F on O's site in amorphous InGaZnO4 of low density (5.24 g/cm³) was studied in HSE06 (relaxed in HSE06) (remark: a learned potential made the glass; not checked against measurements; some of its traps are shallow in r2SCAN, and may ionise in a larger cell), where its standard deviation over sites of the transition level (+1/-1) equals 0.18 eV.

Within DD-PBE0, an O vacancy in amorphous In-Ga-Zn oxide (In:Ga:Zn = 1:3:2) (remark: a learned potential made the glass; not checked against measurements) is found to have a standard deviation over sites of the transition level (+2/0) of 0.37 eV, a standard deviation over sites of the transition level (+2/0, after any downhill hop at each charge) of 0.38 eV and a standard deviation over sites of the transition level (+2/0, with both charges kept at one site) of 0.38 eV.

Within DFT-r2SCAN, H interstitial in an amorphous In-Ga mixed oxide (In:Ga = 2:1 by moles of metal) (remark: a learned potential made the glass; not checked against measurements; the RPA puts such levels lower in energy) is found to have a standard deviation over sites of the transition level (+1/-1, counting only the hydride at -1) of 0.20 eV.

Within DFT-r2SCAN, one N atom replacing one O atom in amorphous In-Ga-Zn oxide (In:Ga:Zn atomic ratio 2:3:1) (remark: a learned potential made the glass; not checked against measurements, and a related check on crystals missed; a single hole may be bound too weakly) is found to have a standard deviation over sites of the transition level (+1/0) of 0.47 eV, a standard deviation over sites of the transition level (0/-1) of 0.21 eV, a standard deviation over sites of the transition level above valence band (+1/0) of 0.42 eV and a standard deviation over sites of the transition level above valence band (0/-1) of 0.29 eV.

an O vacancy in amorphous In-Ga-Zn oxide (In:Ga:Zn = 3:1:1) was studied in DD-PBE0 (remark: a learned potential made the glass; not checked against measurements; leaves out sites that trap nothing; some of its traps are shallow in r2SCAN, and may ionise in a larger cell), where its standard deviation over sites of the transition level (+2/0) equals 0.34 eV, its standard deviation over sites of the transition level (+2/0, after any downhill hop at each charge) equals 0.30 eV and its standard deviation over sites of the transition level (+2/0, with both charges kept at one site) equals 0.34 eV.

Within HSE06 (relaxed in HSE06), interstitial H in amorphous In-Ga-Zn-O with an In:Ga:Zn atomic ratio of 1:4:1 (remark: a learned potential made the glass; not checked against measurements; the RPA puts such levels lower in energy) is found to have a standard deviation over sites of the transition level (+1/-1, counting only the hydride at -1) of 0.26 eV.

Within DD-PBE0, an O vacancy holding two H in amorphous In-Ga-Zn oxide (In:Ga:Zn = 1:1:2) (remark: a learned potential made the glass; not checked against measurements) is found to have a standard deviation over sites of the transition level (+2/0) of 0.24 eV and a standard deviation over sites of the transition level (+2/0, after any downhill hop at each charge) of 0.27 eV.

N on O's site in amorphous In-Ga-Zn oxide (In:Ga:Zn = 10:1:1) was studied in HISS (remark: a learned potential made the glass; not checked against measurements, and a related check on crystals missed; a single hole may be bound too weakly), where its standard deviation over sites of the transition level (+1/0) equals 0.33 eV, its standard deviation over sites of the transition level (0/-1) equals 0.51 eV, its standard deviation over sites of the transition level above valence band (+1/0) equals 0.31 eV and its standard deviation over sites of the transition level above valence band (0/-1) equals 0.52 eV.